When orthorhombic Sc2Co2Al (space group Immm, orthorhombic) is calculated with hybrid DFT (HSE06), the volume is 15.5 Å³/atom.